{"compound": "rhombohedral ordered MgTe0.25Se0.75", "space_group": "R-3m", "method": "an optimally tuned hybrid (PBE-based, with a spin-orbit correction)", "calculated energy difference ΔE_g between the smallest direct and fundamental band gaps using the optimally tuned (OT) hybrid [eV]": 0.99}
{"compound": "HgBe2Se3", "space_group": "C2221", "method": "an optimally tuned hybrid (PBE-based, with a spin-orbit correction)", "calculated energy difference ΔE_g between the smallest direct and fundamental band gaps using the optimally tuned (OT) hybrid [eV]": 0.00}
{"compound": "LaGaTe2", "space_group": "P21/m", "method": "an optimally tuned hybrid (PBE-based, with a spin-orbit correction)", "calculated energy difference ΔE_g between the smallest direct and fundamental band gaps using the optimally tuned (OT) hybrid [eV]": 0.05}
{"compound": "Al3F11", "space_group": "P21/c", "method": "an optimally tuned hybrid (PBE-based)", "calculated energy difference ΔE_g between the smallest direct and fundamental band gaps using the optimally tuned (OT) hybrid [eV]": 0.04, "tuned short-range Fock exchange fraction α [%]": 49.2, "spatial spread of the Wannier orbital on which the hybrid functional is tuned [Å²]": 0.52}
{"compound": "CsAgZrS3", "space_group": "P21/m", "method": "an optimally tuned hybrid (PBE-based, with a spin-orbit correction)", "calculated energy difference ΔE_g between the smallest direct and fundamental band gaps using the optimally tuned (OT) hybrid [eV]": 0.12}
{"compound": "orthorhombic Li3Ti3Ta5Ir8Si8", "space_group": "Amm2", "method": "an optimally tuned hybrid (PBE-based, with a spin-orbit correction)", "calculated energy difference ΔE_g between the smallest direct and fundamental band gaps using the optimally tuned (OT) hybrid [eV]": 0.22}
{"compound": "TaO(AsO4)", "space_group": "Cmc21", "method": "an optimally tuned hybrid (PBE-based, with a spin-orbit correction)", "calculated energy difference ΔE_g between the smallest direct and fundamental band gaps using the optimally tuned (OT) hybrid [eV]": 0.00}
{"compound": "trigonal ThTi2O6", "space_group": "P-31m", "method": "an optimally tuned hybrid (PBE-based, with a spin-orbit correction)", "calculated energy difference ΔE_g between the smallest direct and fundamental band gaps using the optimally tuned (OT) hybrid [eV]": 0.13}
{"compound": "trigonal CdSb2O6", "space_group": "P321", "method": "an optimally tuned hybrid (PBE-based, with a spin-orbit correction)", "calculated energy difference ΔE_g between the smallest direct and fundamental band gaps using the optimally tuned (OT) hybrid [eV]": 0.08}
{"compound": "15R-SiC", "method": "an optimally tuned hybrid (PBE-based)", "calculated energy difference ΔE_g between the smallest direct and fundamental band gaps using the optimally tuned (OT) hybrid [eV]": 1.29, "tuned short-range Fock exchange fraction α [%]": 25.3, "spatial spread of the Wannier orbital on which the hybrid functional is tuned [Å²]": 2.06}
{"compound": "monoclinic NaCa3AlAs2Se2", "space_group": "C2/c", "method": "an optimally tuned hybrid (PBE-based, with a spin-orbit correction)", "calculated energy difference ΔE_g between the smallest direct and fundamental band gaps using the optimally tuned (OT) hybrid [eV]": 0.04}
{"compound": "tetragonal Li2BeO2", "space_group": "I-42d", "method": "an optimally tuned hybrid (PBE-based)", "calculated energy difference ΔE_g between the smallest direct and fundamental band gaps using the optimally tuned (OT) hybrid [eV]": 0.00, "tuned short-range Fock exchange fraction α [%]": 35.5, "spatial spread of the Wannier orbital on which the hybrid functional is tuned [Å²]": 0.88}